{"compound": "isolated HfO2(111) slab of 4 cation planes built from the cubic P-43m phase", "system": "clean slab with symmetry constraints", "method": "r2SCAN+rVV10", "remark": "not checked against measurements; keeps its phase only while its symmetry is held", "cation layer 1 effective coordination number (layers numbered from the higher-vacuum-level side)": 6.5, "cation layer 2 effective coordination number (layers numbered from the higher-vacuum-level side)": 7.4, "cation layer 3 effective coordination number (layers numbered from the higher-vacuum-level side)": 7.5, "cation layer 4 effective coordination number (layers numbered from the higher-vacuum-level side)": 6.6}
{"compound": "a free-standing (010) film of 6 cation layers cut from antipolar orthorhombic (Pbca) Hf0.5Zr0.5O2", "system": "indexed on a 10.0 × 5.2 × 5.1 Å cell, Hf and Zr in alternate planes, with 5 H2O taken up on each face per 51 Å² cell", "method": "r2SCAN+rVV10", "remark": "not checked against measurements; some molecules are loosely bound and turn easily; sensitive to the arrangement of H", "cation layer 1 effective coordination number (layers numbered from the higher-vacuum-level side)": 6.9, "cation layer 2 effective coordination number (layers numbered from the higher-vacuum-level side)": 6.9, "cation layer 3 effective coordination number (layers numbered from the higher-vacuum-level side)": 6.9, "cation layer 4 effective coordination number (layers numbered from the higher-vacuum-level side)": 6.9, "cation layer 5 effective coordination number (layers numbered from the higher-vacuum-level side)": 6.9, "cation layer 6 effective coordination number (layers numbered from the higher-vacuum-level side)": 6.9}
{"compound": "freestanding ZrO2 membrane with (111) faces and 5 cation layers, derived from the monoclinic P21/c polymorph", "system": "biaxial strain ε = -1.5%, bare surfaces", "method": "r2SCAN+rVV10", "remark": "not checked against measurements", "effective coordination number (ECoN) of cation layer 1, counted from the surface (average of the two surfaces)": 5.6, "effective coordination number (ECoN) of cation layer 2, counted from the surface (average of the two surfaces)": 6.7, "effective coordination number (ECoN) of cation layer 3, counted from the surface (average of the two surfaces)": 6.7}